Relaxed structures from a DFT study of one added water molecule (whole or as two hydroxyls) in amorphous In-Ga oxide (In:Ga = 1:5)

They can include metastable forms and reference structures, such as a clean host or a free molecule. Learned potentials proposed many of the starting structures, and made any amorphous part.

A periodic cell (Ga60H2In12O109), relaxed in r2SCAN:
183
Lattice="13.0556 0 0 0 13.0556 0 0 0 13.0556" pbc="T T T"
Ga 9.668 10.044 0.011
O 11.636 5.013 0.236
In 7.814 7.713 0.155
O 9.183 11.77 0.198
O 11.393 9.408 0.286
Ga 11.352 6.909 0.4
O 9.544 6.472 0.494
Ga 0.385 4.574 0.577
In 1.939 7.689 0.679
O 0.165 2.734 0.794
Ga 4.634 9.145 0.867
O 5.798 3.309 0.978
O 2.034 5.519 0.957
O 4.049 0.618 1.089
Ga 4.089 2.411 1.137
Ga 5.535 5.121 1.172
O 3.984 10.857 1.205
O 9.181 3.684 1.304
O 8.569 9.244 1.344
O 7.093 6.026 1.414
O 6.53 12.395 1.375
O 10.194 0.685 1.731
O 12.59 11.228 1.717
Ga 8.725 5.382 1.817
Ga 1.462 11.045 1.753
O 3.599 8.064 1.938
Ga 12.191 9.37 2.022
Ga 4.792 12.319 2.028
O 11.6 7.509 2.14
O 1.066 9.171 2.062
In 8.479 12.242 2.194
O 0.071 0.645 2.35
O 3.002 3.199 2.357
O 4.52 5.58 2.631
O 6.13 8.44 2.551
Ga 11.59 12.636 2.555
Ga 0.138 2.495 2.676
O 0.415 4.433 2.705
Ga 2.649 5.031 2.696
In 9.435 2.318 2.896
Ga 7.762 9.149 2.999
O 10.244 11.361 3.029
Ga 4.78 7.349 3.155
O 2.026 11.852 3.272
O 9.343 5.854 3.486
O 8.182 0.799 3.588
O 11.449 2.741 3.569
O 1.51 6.75 3.627
Ga 10.534 7.29 3.608
O 7.595 10.879 3.557
O 7.694 3.696 3.785
O 4.752 11.883 3.83
O 9.344 8.674 3.942
O 12.108 9.356 3.944
Ga 0.906 0.152 4.04
O 1.334 1.989 4.146
O 4.775 2.094 4.232
Ga 0.239 5.587 4.156
In 1.121 8.659 4.344
Ga 3.061 2.708 4.353
Ga 10.456 10.144 4.391
O 12.158 12.765 4.469
O 2.802 4.574 4.557
Ga 6.18 11.069 4.693
Ga 6.161 3.095 4.753
O 11.739 6.497 4.772
Ga 8.607 4.857 4.895
O 4.202 7.22 4.905
Ga 3.196 11.518 4.856
O 2.835 9.665 5.026
O 5.99 9.371 5.237
Ga 11.708 3.385 5.259
Ga 7.989 0.537 5.362
O 9.91 3.756 5.618
O 0.13 4.407 5.626
O 5.543 4.633 5.624
O 1.913 12.67 5.614
Ga 3.887 5.565 5.745
Ga 4.355 8.846 5.819
O 6.907 12.243 5.931
O 7.346 2.179 6.028
O 10.429 11.046 5.985
Ga 11.226 12.724 6.037
O 9.671 0.711 6.127
O 8.007 5.718 6.36
Ga 11.791 7.417 6.438
O 0.408 8.178 6.357
O 2.693 2.681 6.529
O 10.244 8.456 6.475
H 7.005 8.733 6.505
O 4.258 11.481 6.489
O 11.63 2.32 6.759
Ga 9.728 2.415 6.912
Ga 1.456 4.003 6.909
O 2.457 5.519 7.077
Ga 6.389 5.29 7.234
O 5.053 1.202 7.342
Ga 1.302 12.303 7.279
Ga 5.675 12.538 7.316
O 12.624 12.915 7.269
O 4.805 6.363 7.441
O 7.281 8.362 7.375
Ga 10.342 10.046 7.579
O 11.125 6.288 7.695
In 8.994 7.083 7.747
O 4.447 8.931 7.66
Ga 6.856 2.047 7.844
Ga 3.385 1.694 7.909
O 1.92 10.737 7.962
Ga 12.747 1.639 8.062
O 6.029 3.661 8.139
Ga 3.773 10.567 8.231
In 0.837 8.964 8.291
O 7.272 0.328 8.369
O 8.782 2.614 8.439
O 0.658 3.229 8.445
O 11.975 9.736 8.386
O 1.831 0.647 8.464
O 10.057 11.783 8.531
Ga 3.295 6.275 8.602
Ga 5.846 7.868 8.56
O 6.924 6.223 8.827
O 5.164 11.665 8.842
O 2.323 7.767 9.046
O 9.568 8.975 9.035
O 11.548 1.163 9.325
Ga 8.558 12.559 9.354
Ga 11.203 5.732 9.463
O 9.336 5.78 9.451
O 3.943 2.239 9.625
Ga 4.964 3.797 9.634
O 0.038 5.827 9.729
O 3.489 4.873 9.809
O 6.502 9.062 9.917
Ga 11.293 12.393 9.891
O 11.405 3.968 10.123
O 4.626 7.328 10.087
Ga 11.421 9.143 10.103
In 10.025 2.407 10.183
Ga 0.217 3.867 10.216
Ga 8.272 9.502 10.212
O 3.688 10.148 10.183
Ga 1.295 0.379 10.319
Ga 7.794 5.276 10.317
Ga 5.819 10.772 10.295
O 7.705 11.266 10.307
O 0.076 12.088 10.327
O 0.21 8.759 10.423
O 9.618 0.315 10.691
Ga 3.162 8.402 10.684
O 6.355 4.051 10.783
O 11.025 7.352 10.811
O 0.56 1.948 10.997
H 10.071 7.376 10.998
O 10.993 10.73 10.995
Ga 0.49 7.014 11.051
O 2.883 0.031 11.169
Ga 3.973 1.483 11.348
O 8.825 3.866 11.514
O 7.308 6.538 11.549
O 2.274 6.938 11.582
Ga 5.558 7.009 11.621
O 5.75 1.256 11.711
O 0.939 4.484 11.801
O 8.927 8.924 11.8
In 2.964 4.901 11.934
O 5.487 11.549 11.915
In 3.37 11.235 12.135
O 10.779 2.26 12.306
In 7.051 2.84 12.368
O 3.501 2.891 12.446
In 12.576 11.126 12.368
Ga 12.577 1.656 12.523
O 3.204 9.068 12.515
O 11.777 13.051 12.597
O 4.705 5.772 12.705
Ga 6.55 12.917 12.665
Ga 9.877 0.425 12.765
O 8.059 1.057 12.85
Ga 10.216 3.951 12.805
O 5.872 8.46 12.765
O 0.015 7.203 12.861
O 1.476 11.311 12.994

A periodic cell (Ga60H2In12O109), relaxed in HSE06:
183
Lattice="13.0556 0 0 0 13.0556 0 0 0 13.0556" pbc="T T T"
Ga 9.667 10.039 0.029
In 7.837 7.691 0.145
O 9.171 11.763 0.214
O 11.658 4.967 0.252
O 11.413 9.491 0.288
Ga 11.37 6.83 0.446
O 9.56 6.426 0.486
Ga 0.413 4.537 0.576
In 1.935 7.693 0.672
O 0.181 2.709 0.801
Ga 4.62 9.147 0.837
O 5.803 3.323 0.951
O 2.023 5.531 0.963
O 4.065 0.632 1.102
Ga 4.101 2.421 1.123
Ga 5.538 5.131 1.154
O 4.005 10.865 1.172
O 9.205 3.681 1.338
O 8.598 9.193 1.348
O 7.107 6.012 1.389
O 6.532 12.412 1.374
O 10.185 0.679 1.735
Ga 8.723 5.373 1.834
Ga 1.452 11.044 1.755
O 12.604 11.239 1.76
O 3.61 8.068 1.922
O 1.068 9.165 2.05
Ga 12.201 9.379 2.014
Ga 4.793 12.319 2.022
O 11.572 7.533 2.135
In 8.475 12.252 2.2
O 3.028 3.212 2.349
O 0.055 0.653 2.369
O 4.525 5.594 2.61
O 6.164 8.406 2.588
Ga 11.586 12.637 2.568
Ga 0.136 2.494 2.69
O 0.418 4.423 2.708
Ga 2.668 5.034 2.686
In 9.452 2.307 2.901
Ga 7.782 9.139 2.999
O 10.237 11.374 3.042
Ga 4.785 7.355 3.151
O 2.036 11.859 3.259
O 9.331 5.874 3.495
O 7.583 10.871 3.53
O 8.201 0.804 3.595
O 11.445 2.748 3.585
O 1.503 6.755 3.643
Ga 10.537 7.299 3.621
O 7.694 3.705 3.802
O 4.746 11.865 3.819
O 12.118 9.351 3.938
Ga 0.908 0.146 4.037
O 9.362 8.689 3.952
O 1.358 1.978 4.129
O 4.781 2.109 4.248
Ga 0.252 5.574 4.16
Ga 3.07 2.715 4.334
In 1.112 8.651 4.356
Ga 10.477 10.154 4.388
O 2.812 4.579 4.545
O 12.159 12.769 4.479
Ga 6.181 11.065 4.677
Ga 6.166 3.106 4.764
O 11.748 6.494 4.766
Ga 8.602 4.869 4.903
O 4.206 7.222 4.901
Ga 3.192 11.509 4.851
O 2.827 9.657 5.021
Ga 11.69 3.398 5.273
O 5.985 9.387 5.261
Ga 7.989 0.538 5.365
O 9.896 3.763 5.625
O 0.132 4.394 5.625
O 5.542 4.638 5.634
O 1.899 12.646 5.604
Ga 3.889 5.569 5.741
Ga 4.352 8.847 5.818
O 6.894 12.25 5.91
O 7.348 2.175 6.035
O 10.454 11.038 5.989
Ga 11.23 12.725 6.045
O 9.672 0.709 6.128
O 8.003 5.72 6.372
Ga 11.788 7.407 6.439
O 0.4 8.172 6.362
O 2.691 2.677 6.541
O 10.243 8.443 6.484
H 6.992 8.729 6.518
O 4.242 11.486 6.49
O 11.603 2.339 6.768
Ga 9.706 2.415 6.91
Ga 1.456 3.991 6.913
O 2.46 5.503 7.073
Ga 6.384 5.295 7.242
Ga 1.309 12.317 7.282
Ga 5.668 12.528 7.305
O 12.636 12.949 7.267
O 5.058 1.193 7.366
O 4.796 6.365 7.441
O 7.266 8.337 7.375
Ga 10.345 10.04 7.578
O 11.121 6.277 7.689
In 8.993 7.087 7.742
O 4.434 8.928 7.659
Ga 6.852 2.036 7.846
Ga 3.391 1.696 7.917
O 1.911 10.737 7.949
Ga 12.71 1.658 8.066
O 6.037 3.657 8.139
Ga 3.763 10.563 8.229
In 0.843 8.967 8.281
O 7.278 0.315 8.358
O 8.782 2.593 8.449
O 0.648 3.22 8.448
O 11.977 9.716 8.372
O 1.869 0.628 8.476
O 10.064 11.784 8.527
Ga 3.289 6.274 8.59
Ga 5.837 7.872 8.568
O 6.896 6.219 8.839
O 5.169 11.642 8.825
O 2.316 7.759 9.038
O 9.552 8.988 9.021
O 11.533 1.165 9.33
Ga 8.565 12.556 9.347
O 9.32 5.779 9.434
Ga 11.189 5.729 9.455
O 3.946 2.256 9.628
Ga 4.976 3.805 9.632
O 3.514 4.892 9.812
O 0.02 5.814 9.753
O 6.504 9.072 9.918
Ga 11.29 12.395 9.89
O 11.391 3.965 10.117
O 4.621 7.351 10.1
Ga 11.436 9.154 10.089
In 10.02 2.404 10.191
Ga 0.2 3.865 10.224
Ga 8.276 9.502 10.216
O 3.654 10.156 10.179
Ga 1.296 0.388 10.316
Ga 7.786 5.283 10.313
Ga 5.835 10.785 10.286
O 7.713 11.265 10.299
O 0.07 12.111 10.334
O 0.22 8.758 10.402
O 9.617 0.313 10.688
Ga 3.146 8.405 10.673
O 6.371 4.042 10.776
O 11.028 7.367 10.752
O 0.539 1.945 10.996
H 10.09 7.409 10.989
O 11.011 10.735 10.974
Ga 0.469 7.025 11.051
O 2.871 0.049 11.194
Ga 3.965 1.498 11.348
O 8.826 3.857 11.53
O 7.303 6.543 11.546
O 2.252 6.947 11.586
Ga 5.558 7.028 11.625
O 5.737 1.262 11.719
O 0.956 4.464 11.802
O 8.938 8.926 11.803
In 2.965 4.917 11.918
O 5.478 11.562 11.895
In 3.359 11.237 12.12
O 10.775 2.253 12.31
In 7.048 2.832 12.354
O 3.506 2.91 12.441
In 12.571 11.142 12.367
Ga 12.568 1.649 12.527
O 3.205 9.065 12.505
O 11.767 13.049 12.613
O 4.702 5.778 12.69
Ga 6.534 12.923 12.667
Ga 9.865 0.413 12.764
O 8.05 1.053 12.825
Ga 10.209 3.935 12.823
O 5.89 8.451 12.788
O 13.045 7.215 12.858
O 1.47 11.289 12.993

A periodic cell (Ga60H2In12O109), relaxed in r2SCAN:
183
Lattice="13.0556 0 0 0 13.0556 0 0 0 13.0556" pbc="T T T"
In 7.938 7.735 0.051
Ga 9.691 10.138 0.1
Ga 11.333 6.884 0.173
O 11.448 9.546 0.178
O 9.177 11.838 0.21
O 7.909 1.087 0.256
O 11.707 5.016 0.291
O 9.528 6.369 0.402
Ga 0.441 4.58 0.601
In 1.979 7.703 0.67
O 0.196 2.742 0.808
Ga 4.637 9.221 0.847
O 4.6 0.663 1.022
O 5.852 3.406 0.967
O 2.102 5.524 0.958
Ga 4.209 2.454 1.115
Ga 5.552 5.201 1.158
O 3.859 10.892 1.236
O 7.104 6.119 1.344
O 8.621 9.214 1.341
O 9.226 3.723 1.408
O 6.533 12.012 1.429
Ga 1.548 11.034 1.738
O 10.215 0.724 1.785
Ga 8.707 5.429 1.817
O 12.672 11.224 1.762
O 3.667 8.076 1.907
Ga 12.255 9.361 1.931
O 11.505 7.583 1.964
O 1.126 9.172 2.06
Ga 4.817 12.217 2.101
In 8.472 12.313 2.204
O 0.118 0.661 2.332
O 3.086 3.13 2.356
Ga 11.631 12.645 2.494
O 4.55 5.598 2.642
Ga 0.178 2.505 2.687
O 0.532 4.448 2.725
Ga 2.705 4.956 2.671
O 6.151 8.519 2.71
In 9.461 2.334 2.946
O 10.27 11.359 2.912
Ga 7.826 9.174 3.015
Ga 4.798 7.373 3.172
O 2.118 11.907 3.246
O 9.36 5.955 3.445
Ga 10.621 7.359 3.546
O 8.125 0.857 3.599
O 11.514 2.747 3.58
O 1.523 6.823 3.725
O 7.709 10.895 3.66
O 7.636 3.802 3.77
O 12.099 9.295 3.887
O 4.796 11.875 3.905
Ga 0.933 0.156 4.007
O 9.395 8.7 3.97
O 1.37 1.999 4.148
Ga 0.305 5.594 4.188
O 4.809 2.135 4.337
Ga 10.491 10.202 4.31
Ga 3.083 2.708 4.432
In 1.104 8.716 4.407
O 12.184 12.753 4.435
O 2.824 4.59 4.54
Ga 6.251 11.083 4.731
Ga 6.175 3.195 4.792
Ga 8.622 4.948 4.822
O 11.754 6.492 4.761
O 4.243 7.263 4.944
Ga 3.216 11.564 4.917
O 2.879 9.707 5.048
Ga 11.694 3.402 5.269
Ga 7.986 0.6 5.377
O 9.872 3.749 5.47
O 6.082 9.457 5.477
O 0.126 4.399 5.638
O 5.535 4.743 5.644
O 1.913 12.723 5.59
Ga 3.837 5.607 5.773
Ga 4.397 8.89 5.843
O 10.418 11.07 5.911
O 6.925 12.302 5.993
Ga 11.235 12.723 5.991
O 9.706 0.767 6.065
O 7.415 2.27 6.069
O 8.086 5.783 6.315
O 0.339 8.246 6.423
O 2.707 2.718 6.538
Ga 11.799 7.35 6.464
O 10.268 8.416 6.589
H 7.5 9.621 6.649
O 4.238 11.638 6.58
Ga 9.619 2.493 6.845
O 11.516 2.502 6.873
Ga 1.396 3.957 6.947
H 7.918 11.056 6.937
O 2.344 5.516 7.053
O 12.637 0.004 7.235
Ga 6.399 5.54 7.156
O 8.079 10.146 7.259
Ga 1.318 12.41 7.27
O 5.131 1.367 7.367
Ga 5.679 12.665 7.399
O 4.68 6.379 7.519
Ga 10.238 10.089 7.557
O 4.441 9.062 7.689
O 11.174 6.271 7.819
In 9.122 7.019 7.796
O 1.882 10.785 7.845
Ga 3.433 1.759 7.926
Ga 6.909 2.188 7.907
Ga 12.531 1.687 8.154
O 6.203 3.926 8.19
O 7.05 7.015 8.244
O 12.003 10.41 8.191
In 0.647 9.158 8.327
Ga 3.704 10.694 8.279
O 7.268 0.413 8.412
O 8.798 2.668 8.444
O 2.021 0.612 8.496
O 0.641 3.143 8.48
O 9.918 11.85 8.512
Ga 3.096 6.309 8.57
Ga 5.634 8.065 8.699
O 5.107 11.79 8.932
O 2.229 7.866 8.985
O 9.694 8.896 9.148
O 11.459 0.935 9.399
O 9.255 5.652 9.44
Ga 11.627 11.897 9.398
Ga 8.601 12.734 9.47
O 4.026 2.392 9.603
Ga 5.033 3.97 9.618
Ga 11.181 5.73 9.636
O 0.081 5.74 9.731
O 3.513 4.987 9.82
O 6.503 9.284 9.853
O 3.408 10.219 10.141
In 10.066 2.385 10.19
O 11.409 3.93 10.17
O 4.608 7.458 10.158
Ga 8.306 9.574 10.177
Ga 1.36 0.437 10.304
Ga 0.237 3.855 10.253
O 12.956 8.689 10.257
Ga 5.976 11.041 10.341
O 0.266 12.046 10.284
O 7.816 11.349 10.387
Ga 7.961 5.213 10.623
Ga 3.051 8.452 10.643
Ga 11.071 8.88 10.579
O 6.401 4.139 10.845
O 9.108 0.719 10.906
O 11.063 10.745 10.877
O 0.507 1.946 10.989
Ga 0.359 7.022 11.04
O 2.919 0.165 11.236
O 11.146 7.049 11.154
Ga 4.066 1.579 11.286
O 7.291 6.741 11.353
O 2.199 6.992 11.519
O 5.842 1.277 11.623
O 8.841 3.913 11.686
Ga 5.535 7.152 11.691
O 0.986 4.454 11.835
O 9.103 9.03 11.755
In 2.976 4.965 11.923
In 3.314 11.259 12.04
O 5.405 11.623 11.959
In 12.575 11.237 12.29
O 10.768 2.289 12.379
In 7.106 2.796 12.41
O 3.584 2.94 12.446
O 3.27 9.071 12.496
Ga 12.557 1.656 12.555
O 11.731 0.026 12.675
O 4.705 5.867 12.702
Ga 9.78 0.51 12.79
O 5.97 8.555 12.828
Ga 10.27 3.97 12.932
O 0.077 7.266 12.897
Ga 6.299 13.047 12.943
O 1.473 11.328 12.967

A periodic cell (Ga60H2In12O109), relaxed in HSE06:
183
Lattice="13.0556 0 0 0 13.0556 0 0 0 13.0556" pbc="T T T"
In 7.923 7.74 0.076
Ga 9.688 10.124 0.12
O 7.902 1.087 0.219
Ga 11.336 6.894 0.178
O 11.449 9.556 0.199
O 9.185 11.829 0.23
O 11.703 5.023 0.271
O 9.535 6.405 0.432
Ga 0.435 4.58 0.591
In 1.975 7.697 0.675
O 0.173 2.75 0.813
Ga 4.582 9.232 0.784
O 5.842 3.396 0.943
O 4.597 0.66 1.02
O 2.087 5.529 0.962
Ga 4.204 2.447 1.097
Ga 5.549 5.188 1.143
O 3.856 10.902 1.211
O 7.114 6.072 1.296
O 9.266 3.734 1.435
O 8.622 9.205 1.362
O 6.535 12.036 1.427
Ga 1.551 11.037 1.724
O 10.212 0.715 1.777
Ga 8.717 5.433 1.817
O 12.678 11.231 1.757
O 3.697 8.08 1.892
Ga 12.281 9.361 1.933
O 11.526 7.586 1.977
O 1.141 9.177 2.025
Ga 4.817 12.212 2.09
In 8.475 12.296 2.21
O 0.107 0.671 2.332
O 3.094 3.122 2.346
Ga 11.632 12.646 2.491
O 4.543 5.595 2.617
Ga 0.169 2.511 2.693
O 0.53 4.451 2.731
Ga 2.713 4.936 2.655
O 6.253 8.388 2.789
In 9.477 2.317 2.929
O 10.275 11.369 2.932
Ga 7.864 9.151 3.051
Ga 4.816 7.359 3.166
O 2.118 11.908 3.232
O 9.347 5.961 3.453
Ga 10.626 7.339 3.541
O 8.155 0.851 3.597
O 11.505 2.752 3.589
O 7.698 10.882 3.65
O 7.639 3.797 3.789
O 1.506 6.847 3.75
O 12.156 9.333 3.887
O 4.79 11.857 3.89
Ga 0.935 0.153 3.992
O 9.453 8.709 3.98
O 1.377 1.993 4.134
Ga 0.313 5.597 4.192
Ga 10.542 10.209 4.314
O 4.803 2.149 4.353
Ga 3.078 2.712 4.431
In 1.099 8.717 4.445
O 12.187 12.762 4.429
O 2.826 4.593 4.526
Ga 6.249 11.086 4.725
Ga 6.173 3.201 4.797
Ga 8.62 4.946 4.832
O 11.758 6.501 4.768
O 4.235 7.264 4.934
Ga 3.213 11.558 4.909
O 2.871 9.705 5.059
Ga 11.688 3.411 5.273
Ga 7.988 0.605 5.372
O 9.877 3.768 5.502
O 6.07 9.478 5.492
O 0.125 4.398 5.635
O 5.531 4.746 5.646
O 1.905 12.705 5.577
Ga 3.837 5.61 5.764
Ga 4.397 8.883 5.839
O 10.46 11.062 5.92
O 6.916 12.313 5.98
Ga 11.244 12.727 5.985
O 9.704 0.76 6.066
O 7.41 2.263 6.067
O 8.081 5.787 6.32
O 0.316 8.247 6.445
O 2.693 2.716 6.541
Ga 11.782 7.346 6.478
O 10.255 8.409 6.622
H 7.5 9.637 6.642
O 4.228 11.646 6.578
Ga 9.629 2.483 6.846
O 11.522 2.482 6.854
Ga 1.39 3.958 6.949
H 7.916 11.069 6.919
O 2.353 5.504 7.053
O 12.645 0.002 7.224
Ga 6.395 5.542 7.155
O 8.085 10.165 7.237
Ga 1.325 12.413 7.262
O 5.126 1.362 7.386
Ga 5.672 12.665 7.391
O 4.68 6.378 7.509
Ga 10.241 10.089 7.567
O 4.44 9.057 7.686
O 11.159 6.271 7.834
In 9.111 7.011 7.808
O 1.879 10.79 7.847
Ga 3.428 1.764 7.925
Ga 6.915 2.184 7.903
Ga 12.536 1.681 8.139
O 6.208 3.921 8.186
O 7.043 7.023 8.236
O 12 10.396 8.217
In 0.655 9.162 8.325
Ga 3.704 10.688 8.27
O 7.267 0.411 8.408
O 8.81 2.649 8.442
O 2.009 0.621 8.491
O 0.625 3.148 8.479
O 9.922 11.842 8.529
Ga 3.108 6.309 8.559
Ga 5.643 8.081 8.706
O 5.112 11.774 8.918
O 2.232 7.856 8.98
O 9.688 8.908 9.166
O 11.469 0.936 9.384
Ga 11.628 11.884 9.41
O 9.246 5.664 9.458
Ga 8.598 12.732 9.465
O 4.016 2.41 9.597
Ga 5.045 3.973 9.613
Ga 11.169 5.735 9.65
O 3.541 5.006 9.823
O 0.06 5.731 9.754
O 6.513 9.3 9.85
O 3.391 10.218 10.133
In 10.083 2.367 10.182
O 11.393 3.929 10.175
O 4.619 7.48 10.166
O 12.965 8.672 10.235
Ga 8.31 9.586 10.203
Ga 1.342 0.445 10.3
Ga 0.217 3.851 10.259
Ga 5.979 11.05 10.337
O 0.254 12.056 10.296
O 7.811 11.359 10.391
Ga 3.047 8.447 10.631
Ga 11.091 8.883 10.554
Ga 7.968 5.219 10.652
O 6.413 4.134 10.835
O 9.128 0.712 10.893
O 11.081 10.73 10.892
O 0.489 1.946 10.994
Ga 0.359 7.023 11.041
O 2.907 0.179 11.219
O 11.142 7.069 11.155
Ga 4.053 1.591 11.275
O 7.288 6.74 11.376
O 2.198 6.989 11.517
O 5.822 1.284 11.624
O 8.83 3.922 11.719
Ga 5.535 7.142 11.696
O 0.994 4.439 11.833
O 9.069 9.039 11.785
In 2.97 4.968 11.91
O 5.383 11.631 11.946
In 3.291 11.275 12.007
In 12.566 11.246 12.312
O 10.762 2.284 12.375
In 7.095 2.792 12.395
O 3.573 2.943 12.438
O 3.228 9.081 12.479
Ga 12.546 1.657 12.561
O 11.724 0.029 12.673
O 4.698 5.851 12.689
Ga 9.769 0.499 12.786
O 5.95 8.542 12.843
Ga 6.283 -0.001 12.941
Ga 10.274 3.958 12.937
O 0.079 7.265 12.893
O 1.469 11.345 12.957
